Simulation summary

With HSE06, we obtain for a Zn dopant on a Si site (Zn(Si)) in disilicon dinitride oxide [Cmc2₁] (charge +1, spin 3/2, about C1 symmetry, nucleus: Si with 1 O at 1.61 Å and 3 N at 1.70 to 1.75 Å, 3.36 Å from the atom with the most spin, mean of 3 alike) (remark: not fully relaxed; the isotropic part lacks core polarization) an isotropic HFCC of ²⁹Si of 9.30 MHz and an anisotropic ²⁹Si hyperfine constant b (A∥ = a + 2b) of 0.13 MHz.

With r²SCAN, we obtain for an O atom (bonded to 2 In and 1 Zn; to 2 In and 2 Zn without the defect; 2.32 Å from the defect) at an O vacancy holding one H (charge -1; as H on metal; the missing O was bonded to 2 In and 1 Ga; nearest metals Zn at 1.7 Å, In at 2.0 Å, In at 2.5 Å, Zn at 3.0 Å and Ga at 3.5 Å) in amorphous InGaZnO4 (cooled at 270 K/ps) (remark: not checked against measurements; a learned potential made the glass; it may ionize in a larger cell; metals trap two of the electrons, and in HSE06 such forms are almost never as stable as charge +1; without the cell's charged background, about 0.2 eV higher per unit of positive charge; with the core hole its sign may differ) an initial-state O 1s binding energy relative to the average for oxygen in the defect-free film of -0.32 eV and a defect-induced initial-state shift in the O 1s binding energy of the same atom of 0.25 eV.